Computed values

We ran GGA-PBE on InGaZnO4 in R3m (-0.5% uniaxial strain along [11-20]) and found that its effective mass of electrons is 0.18 m_e. When unstrained InGaZnO4 (amorphous) is measured, the electron mass is 0.34 m_e.
We ran GGA-PBE on CrMoO₆ in Pm (remark: doubtful) and found that its effective mass of electrons is 3.36 m_e.
When ordered Ga₀.₄Al₀.₆Sb₀.₂As₀.₈ in I4̄m2 is calculated with GGA-PBEsol, the effective mass of electrons is 0.08 m_e.
When Sb₂FeGaO₆ in R3 is calculated with GGA-PBE, the effective mass of electrons is 5.10 m_e.
When ordered Ge₀.₅Si₀.₅O₂ in C222₁ (uniaxial strain ∥ [001]: -1%) is calculated with GLLB-SC, the effective mass of electrons is 0.58 m_e.
When SnZrBa₂O₆ in P4/mmm is calculated with GGA-PBEsol, the effective mass of electrons is 0.31 m_e.
We ran GLLB-SC on O3-CoNaO₂ and found that its effective mass of electrons is 1.42 m_e.
We ran TPSS on PbHfCa₂O₆ in P4/mmm (cell parameters taken from Ca₂TiPbO₆) and found that its effective mass of electrons is 0.26 m_e.